[r2SCAN] Hf3W3Tc3Zn [P4mm]: formation enthalpy = -0.29 eV per atom
[r2SCAN] Ca2Cu2O5 [Pna2_1, no. 33]: formation enthalpy = -1.87 eV per atom
[r2SCAN] CoNi2Ge2 [P21/m]: formation enthalpy = -0.19 eV per atom
[r2SCAN] Y2HfFe6Ru3B6 [R-3m]: formation enthalpy = -0.35 eV per atom
[r2SCAN] Sc3O5 [P-1]: formation enthalpy = -3.51 eV per atom
[r2SCAN+U+rVV10] La2NiHfO6 [P21/c]: formation enthalpy = -3.36 eV per atom
[r2SCAN+U] NiPd2F6 [Pbca, no. 61]: formation enthalpy = -1.70 eV per atom
[r2SCAN] Mg3ScN3 [R-3m]: formation enthalpy = -1.19 eV per atom